Calculations on Fe4CoAl2 (space group R-3m) (pH: 0) with r2SCAN meta-GGA yield an electrode potential for H adsorption calculated with r²SCAN of 0.64 V, an electrosorption valence γ of adsorbed H at the r2SCAN level of 1, a r²SCAN electrosorption potential of OH of -0.86 V and an electrosorption valency of OH (r2SCAN) of -1.3.